{"formula": "LiCeZrN3 (lithium cerium zirconium nitride)", "sg": "No. 11", "xc": "r²SCAN", "occupation n_2p per N atom": 4.1, "normalized first moment of the occupied N 2p projected density of states about the VBM [eV]": -1.78}
{"formula": "(C6H8N4)I2", "sg": "C2/m", "xc": "r²SCAN+rVV10", "I NQCC (absolute value) [MHz]": 68.2, "I NQR frequency ν_NQR (highest line) [MHz]": 20.1}
{"formula": "TlNiS (thallium nickel sulfide)", "sg": "No. 14", "xc": "r²SCAN+rVV10", "electric field gradient (EFG) Vzz at sulfur nuclei [×10²¹ V/m²]": -5.03, "EFG asymmetry parameter η at the S site": 0.71, "S NQCC (absolute value) [MHz]": 8.44, "S NQR frequency ν_NQR (highest line) [MHz]": 4.56}
{"formula": "strontium iodide (SrI2)", "sg": "No. 62", "xc": "r²SCAN+rVV10", "formation energy [eV atom⁻¹]": -1.94, "measured": "SrI2 (Pbca): formation enthalpy = -567 kJ/mol (298 K)"}